Crystal & Case & Theory & Remark & q_Si (IAO, ground state) [e] \\
\hline
SiO2/Si(001) (biaxial strain: 1.5%, compressive) & Si atom (bonded to 1 O at 1.66 Å and 3 Si at 2.34 to 2.38 Å; 0.8 Å into the Si from the interface) in a stack & hybrid DFT (HSE06) & one small model of the interface & 0.59 \\